First-principles data

At the r²SCAN level, In2Ni4Ca3 [#12] shows a width of the hyperbolic region of 0.00 eV and an interband ε2 averaged over 800–2500 nm of 24.
At the r²SCAN level, thorium nitride fluoride [#166] shows a modulus of rigidity of 66.8 GPa, a Young's modulus of 174 GPa, a negative ratio of transverse to axial strain of 0.30, a crystallographic density Dx of 9.34 g/cc, a K of 146 GPa and a universal anisotropy factor AU of 0.16.
According to r2SCAN+rVV10, C12H11ClFeO [#4] has an electron m* (∥ a) of 2.2 m₀, an electron effective mass along [010] of 2.8 m₀ and an effective electron mass along c* of 41 m₀.
At the r²SCAN level, VZnAgO4 [#82] shows a conduction-band density-of-states effective mass of 1.6 m₀, an effective DOS Nc (T = 300 K) of 5.2e+19 cm^-3, a CB1–CB2 separation of 0.65 eV, a hole effective mass of 7.7 m₀, a mdh* of 27 m₀ and an effective valence band density of states (300 K) of 3.5e+21 cm^-3.
At the r²SCAN level, Rh7Cr [#225] shows an optical reflectivity R at 450 nm of 73 %, an optical reflectivity R at 550 nm of 79 %, an optical reflectivity R at 633 nm of 81 % and an optical reflectivity R at 650 nm of 81 %.
According to r²SCAN, MgAg4Ga2 [I4/mmm] has an average volume per atom of 17.8 A^3/atom.
At the r²SCAN level, Al3Mg9Ca [#12] shows an ε2 at 0.5 eV excluding the intraband (Drude) term of 128, an ε2 at 0.75 eV excluding the intraband (Drude) term of 99, an ε2 at 1 eV excluding the intraband (Drude) term of 72, an ε2 at 1.25 eV excluding the intraband (Drude) term of 50, an ε2 at 1.5 eV excluding the intraband (Drude) term of 38 and an ε2 at 2 eV excluding the intraband (Drude) term of 18.
According to r2SCAN+U, PuLi2NaCl6 [#146] has a nearest-neighbour Li–Cl distance of 2.49 Å, a nearest-neighbour Pu–Cl distance of 2.73 Å and a nearest-neighbour Na–Cl distance of 2.76 Å.